Calculated properties

1. Hf2Na2Sb2O in I4/mmm: r2SCAN D_calc 6.97 g/cm3, cohesive energy of the solid 4.54 eV/atom, N(EF) 0.417 per eV per atom
2. delafossite LaCuO2 in R-3m: r2SCAN D_calc 5.38 g/cm3, signed distance to the hull of all other phases (positive above) 19 meV/atom, cohesive energy of the solid 5.87 eV/atom
3. Pd3YS4 in Pm-3n: r2SCAN D_calc 6.00 g/cm3, signed distance to the hull of all other phases (positive above) 4 meV/atom, cohesive energy of the solid 4.58 eV/atom, N(EF) 0.42 per eV per atom
4. Re3CoOs in Pmma: r2SCAN D_calc 19.58 g/cm3, cohesive energy of the solid 7.12 eV/atom, N(EF) 0.647 per eV per atom
5. W6ZrLi8N12 in C2/m: r2SCAN D_calc 9.48 g/cm3, signed distance to the hull of all other phases (positive above) -37 meV/atom, cohesive energy of the solid 5.53 eV/atom
6. AlZnRb2As2Br in Cmme: r2SCAN D_calc 4.21 g/cm3, signed distance to the hull of all other phases (positive above) -1 meV/atom, cohesive energy of the solid 2.96 eV/atom
7. chalcopyrite-ordered In0.5Ga0.5As: r2SCAN+rVV10 D_calc 5.52 g/cm3, signed distance to the hull of all other phases (positive above) 8 meV/atom, cohesive energy of the solid 3.34 eV/atom
8. RhLi6H8 in Fm-3m: PBEsol D_calc 2.00 g/cm3, signed distance to the hull of all other phases (positive above) 14 meV/atom, N(EF) 0.09 per eV per atom
9. BiInCs3As in Ima2: r2SCAN+rVV10 D_calc 5.01 g/cm3, signed distance to the hull of all other phases (positive above) 35 meV/atom, cohesive energy of the solid 2.34 eV/atom
10. NiCoH2 in Pmma: r2SCAN D_calc 7.83 g/cm3, signed distance to the hull of all other phases (positive above) 107 meV/atom, cohesive energy of the solid 3.42 eV/atom, N(EF) 0.51 per eV per atom
11. Zn2PtSi in I-42d: r2SCANh D_calc 8.69 g/cm3, signed distance to the hull of all other phases (positive above) 510 meV/atom
12. ordered Ba2GaTa0.125Nb0.875O6 in Fm-3m: r2SCAN D_calc 6.89 g/cm3, signed distance to the hull of all other phases (positive above) 0 meV/atom, cohesive energy of the solid 6.01 eV/atom
13. inverse perovskite InSc3N: r2SCAN D_calc 4.95 g/cm3, signed distance to the hull of all other phases (positive above) -113 meV/atom, cohesive energy of the solid 5.13 eV/atom, N(EF) 0.47 per eV per atom
14. VLuO3 perovskite: r2SCAN+U D_calc 8.31 g/cm3, signed distance to the hull of all other phases (positive above) -21 meV/atom
15. suredaite (SnPbS3): r2SCAN+rVV10 D_calc 5.96 g/cm3, signed distance to the hull of all other phases (positive above) -17 meV/atom, cohesive energy of the solid 3.76 eV/atom; vs experimental value: density 5.96 g/cm³ (orthorhombic)
16. BiLaTe5 in Cmcm: r2SCAN+D4 D_calc 7.41 g/cm3, signed distance to the hull of all other phases (positive above) 111 meV/atom, N(EF) 0.27 per eV per atom
17. AuTlS in Pmma: r2SCAN D_calc 8.89 g/cm3, signed distance to the hull of all other phases (positive above) 13 meV/atom, cohesive energy of the solid 3.15 eV/atom
18. TiThO4 in I4_1/a: r2SCAN D_calc 7.27 g/cm3, signed distance to the hull of all other phases (positive above) 17 meV/atom, cohesive energy of the solid 7.39 eV/atom
19. Sn3PtS8 in P-3m1: optB88-vdW D_calc 5.02 g/cm3, signed distance to the hull of all other phases (positive above) 5 meV/atom
20. In9Cu2Eu3 in Immm: r2SCAN D_calc 7.82 g/cm3, signed distance to the hull of all other phases (positive above) 55 meV/atom, cohesive energy of the solid 2.96 eV/atom, N(EF) 0.38 per eV per atom
21. ScNb2MoC3H in P4/mmm: PBEsol D_calc 7.09 g/cm3, signed distance to the hull of all other phases (positive above) 129 meV/atom, N(EF) 0.33 per eV per atom
22. Hf12CaLi3N16 in Im-3m: r2SCAN D_calc 11.18 g/cm3, signed distance to the hull of all other phases (positive above) 51 meV/atom, cohesive energy of the solid 6.78 eV/atom, N(EF) 0.11 per eV per atom
23. In5SnO12H6 in P1: r2SCAN D_calc 6.06 g/cm3, signed distance to the hull of all other phases (positive above) 39 meV/atom, cohesive energy of the solid 4.16 eV/atom, N(EF) 0.04 per eV per atom
24. MoSc3N4 in P2/c: r2SCAN D_calc 5.46 g/cm3, signed distance to the hull of all other phases (positive above) -7 meV/atom, cohesive energy of the solid 6.39 eV/atom
25. CoAl5B6O18 in P-3: r2SCAN D_calc 3.83 g/cm3, signed distance to the hull of all other phases (positive above) 13 meV/atom, cohesive energy of the solid 6.48 eV/atom
26. Al2O3 in C2/m: r2SCAN D_calc 3.35 g/cm3, signed distance to the hull of all other phases (positive above) 35 meV/atom, cohesive energy of the solid 6.41 eV/atom; vs experimental value: density 3.69 g/cm³ (θ); Al2O3 (hexagonal, R-3c): cohesive energy 6.342 eV per atom (0 K)
27. Hf3BeB4C in P-6m2: r2SCAN D_calc 11.15 g/cm3, signed distance to the hull of all other phases (positive above) 44 meV/atom, cohesive energy of the solid 7.06 eV/atom, N(EF) 0.09 per eV per atom
28. Cr3LaO6 in C2/m: r2SCAN+U D_calc 5.10 g/cm3, signed distance to the hull of all other phases (positive above) 49 meV/atom
29. Bi2Ca3Te6 in R-3m: r2SCAN+rVV10 D_calc 5.88 g/cm3, signed distance to the hull of all other phases (positive above) 15 meV/atom, cohesive energy of the solid 3.59 eV/atom
30. SnCdAsP in I2_12_12_1: r2SCAN+rVV10 D_calc 5.27 g/cm3, signed distance to the hull of all other phases (positive above) 4 meV/atom, cohesive energy of the solid 3.02 eV/atom
31. ordered Ge0.5Si0.5O2 in Cmmm: r2SCAN D_calc 5.35 g/cm3, signed distance to the hull of all other phases (positive above) 95 meV/atom, cohesive energy of the solid 5.64 eV/atom
32. orthorhombic SiSe2 in Ibam: r2SCAN+rVV10 D_calc 3.68 g/cm3, signed distance to the hull of all other phases (positive above) 15 meV/atom, cohesive energy of the solid 3.90 eV/atom; vs experimental value: density 3.65 g/cm³; SiSe2 (phase not stated): cohesive energy 3.61 eV per atom (heats of formation)